Task: estimate the DFT-r2SCAN result for an extra In atom in amorphous Ru70Ta30 (relaxed from the largest voids, mean over sites) (remark: not checked against measurements; a learned potential made the glass; other atoms move most in some hops).
Answer: solution energy at the transition state of the lowest-barrier hop (bulk In reference) 2.35 eV

Task: estimate the PBEsol on r²SCAN geometries result for an extra Ga atom in amorphous Ru72B28 (relaxed from the largest voids, mean over sites) (remark: not checked against measurements; a learned potential made the glass; other atoms move most in some hops).
Answer: solution energy at the transition state of the lowest-barrier hop (bulk Ga reference) 1.79 eV

Q: What does DFT-r2SCAN give for an extra Zn atom in amorphous Ru46W28N26 (relaxed from the largest voids, mean over sites) (remark: this method missed its lab check; a learned potential made the glass; the glass settled further at some sites; an estimate, as the glass settled further at some sites; single hops understate the barrier to diffusion)?
A: The solution energy at the transition state of the lowest-barrier hop (bulk Zn reference) is 1.44 eV.

Q: What does RPBE on r²SCAN geometries give for an extra Sb atom in amorphous Ru80P20 (relaxed from the largest voids, mean over sites) (remark: not checked against measurements; a learned potential made the glass; other atoms move most in some hops)?
A: The solution energy at the transition state of the lowest-barrier hop (bulk Sb reference) is 2.33 eV.